{"compound": "In2Se5 (indium selenide)", "space_group": "I4/m, No. 87", "system": "(100)-oriented surface, 3.6 Å slab", "method": "MS0", "computed band gap [eV]": 0.00}
{"compound": "(100)-oriented thallium nickelate surface", "space_group": "Pnma, No. 62", "system": "5.3 Å slab", "method": "HSE06", "ionization energy [eV]": 7.00}
{"compound": "Ca3Al2O6", "space_group": "I4/mmm", "system": "P substituting for O (next to 1 Al), 1 in 30", "method": "r2SCAN+D3(BJ)-ATM", "net spin moment of the cell [μB]": 1, "largest spin moment on one atom [μB]": 0.396}
{"compound": "Hf4GePN2", "space_group": "P-6m2", "system": "(11-20) surface, 4.9 Å film", "method": "r2SCAN", "density of states within about 0.2 eV of the Fermi level [states/eV per atom]": 0.336}
{"compound": "Sr6RhGa2", "space_group": "P31m", "system": "neutral Ga vacancy, 27-atom cell, from the pure elements", "method": "r2SCAN", "defect formation energy [eV]": 1.25}
{"compound": "V2AlN", "space_group": "R-3m", "system": "(11-20) surface, 4.3 Å film", "method": "PBEsol", "work function [eV]": 3.94}
{"compound": "MoPtNi6", "space_group": "Fmmm", "method": "PBEsol", "volume [Å³/atom]": 11.6}
{"compound": "(110)-oriented intermetallic HfTiCu surface", "space_group": "P4/nmm, No. 129", "system": "8.6 Å slab", "method": "r2SCAN", "work function [eV]": 4.00}
{"compound": "α′-Ag3In", "space_group": "Pm-3m", "system": "Sr substituting for Ag, 1 in 24", "method": "BLYP", "density of states within about 0.4 eV of the Fermi level [states/eV per atom]": 0.338}
{"compound": "CaScCuS3 (calcium scandium copper sulfide)", "space_group": "Cmcm, No. 63", "system": "point defect Pb_Sc, on 1 of 6 sublattice sites", "method": "r2SCAN", "substitution energy [eV]": 5.36}
{"compound": "Be4SiGe3P2Sb2As4", "space_group": "P1", "method": "r2SCAN", "mean distance from Si to its 4 nearest neighbours [Å]": 2.410}
{"compound": "CaLaNi4Ge2 (calcium lanthanum nickel germanide)", "space_group": "P-6m2, No. 187", "system": "(11-20)-oriented surface, 6.1 Å slab", "method": "PBEsol", "computed band gap [eV]": 0.00}
{"compound": "palladium silicide", "space_group": "P31m, No. 157", "system": "point defect In_Pd (11-fold site), on 1 of 18 sublattice sites", "method": "r2SCAN", "lattice constant a [Å]": 6.581, "lattice constant c [Å]": 3.438, "mean distance from the doped site to its 11 nearest neighbours [Å]": 2.831, "change in volume per atom [%]": 1.774}
{"compound": "Lu4Te3S3O", "space_group": "C2, No. 5", "method": "HSE06", "computed band gap [eV]": 1.72}
{"compound": "A15 V3Co", "system": "point defect Bi_V, on 1 of 24 sublattice sites", "method": "MACE-MPA-0 (machine-learned potential)", "substitution energy [eV]": 1.58}
{"compound": "KVCl6 (potassium vanadium chloride)", "space_group": "F-43m, No. 216", "system": "(110)-oriented surface, 17.0 Å slab", "method": "r2SCAN", "computed band gap [eV]": 0.97}
{"compound": "(010)-oriented CuPS surface", "space_group": "Pnma, No. 62", "system": "5.3 Å slab", "method": "r2SCAN", "surface energy [J/m2]": 0.47}
{"compound": "(110)-oriented intermetallic TiMo3 surface", "space_group": "Fm-3m, No. 225", "system": "11.0 Å slab", "method": "HSE06", "remark": "doubtful", "density of states within about 0.2 eV of the Fermi level [states/eV per atom]": 0.688}
{"compound": "(110)-oriented intermetallic MgZr3Ti2 surface", "space_group": "P4/mmm, No. 123", "system": "8.5 Å slab", "method": "r2SCAN+SOC", "remark": "doubtful: it includes the strain energy of another functional's geometry", "surface energy [J/m2]": 1.60}
{"compound": "chalcopyrite AGSe", "system": "point defect In_Ga, on 1 of 8 sublattice sites", "method": "DSH", "computed widest gap near the Fermi level [eV]": 1.767, "computed gap between filled and empty levels [eV]": 1.767, "measured": "undoped AgGaSe2 (chalcopyrite, I-42d): band gap 1.8 eV (298 K, direct)"}
{"compound": "(010)-oriented Cu2ZnSiO4 surface", "space_group": "C2/m, No. 12", "system": "7.0 Å slab", "method": "r2SCAN", "surface energy [J/m2]": 0.87}
{"compound": "intermetallic Nb14WZn", "space_group": "P4/mmm, No. 123", "system": "point defect H_i^{0}, 32 atoms per supercell, pure elements as reference", "method": "PBEsol", "defect formation energy [eV]": -0.47}
{"compound": "intermetallic MgAgPdZn", "space_group": "Pmmm, No. 47", "method": "LDA", "density of states within about 0.4 eV of the Fermi level [states/eV per atom]": 0.343}
{"compound": "(110)-oriented intermetallic RhPt5Pd4 surface", "space_group": "P4/mmm, No. 123", "system": "7.8 Å slab", "method": "r2SCAN+SOC", "density of states within about 0.2 eV of the Fermi level [states/eV per atom]": 1.497}
{"compound": "Pd2NiGe4 (palladium nickel germanide)", "space_group": "R-3m, No. 166", "method": "MGGAC", "density of states within about 0.2 eV of the Fermi level [states/eV per atom]": 0.368}
{"compound": "BaVSnF6 (barium vanadium tin fluoride)", "space_group": "P1, No. 1", "system": "point defect Va_F^{0} (site 6 of 6), 27 atoms/cell", "method": "HISS", "remark": "doubtful", "computed widest gap near the Fermi level [eV]": 1.162}
{"compound": "calcium thiosilicate", "space_group": "Fddd, No. 70", "system": "point defect Ag_Ca, on 1 of 8 sublattice sites", "method": "HSE06", "substitution energy [eV]": 5.35}
{"compound": "MgNiP (magnesium nickel phosphide)", "space_group": "P63/mmc, No. 194", "system": "point defect B_P, on 1 of 8 sublattice sites", "method": "HSE06", "density of states within about 0.4 eV of the Fermi level [states/eV per atom]": 0.361}
{"compound": "Ti2GaN (titanium gallium nitride)", "space_group": "P63/mmc, No. 194", "system": "point defect Zr_Ti, on 1 of 16 sublattice sites", "method": "r2SCAN", "lattice constant a [Å]": 3.017, "lattice constant c [Å]": 13.31, "mean distance from the doped site to its 3 nearest neighbours [Å]": 2.210, "change in volume per atom [%]": 1.666}
{"compound": "CaPdSeO6", "space_group": "P312", "system": "(11-20) surface, 10.0 Å film", "method": "HSE06", "computed smallest direct gap [eV]": 2.020}
{"compound": "SrNi4O8", "space_group": "R-3m", "system": "Re substituting for Ni (site 1 of 2), 1 in 8", "method": "PBEsol", "lattice constant a [Å]": 5.749, "lattice constant c [Å]": 17.46, "mean distance from the doped site to its 6 nearest neighbours [Å]": 1.927, "change in volume per atom [%]": 2.640}
{"compound": "beta-Ti3Au", "space_group": "Pm-3n, No. 223", "system": "point defect Ru_Ti, on 1 of 24 sublattice sites", "method": "HSE06", "substitution energy [eV]": -0.79}